Computed values

Crystal, Space group, Functional, Volume per atom [A^3/atom]
TiZr₃SeTe₇, Pm, r2SCAN+D3(BJ), 29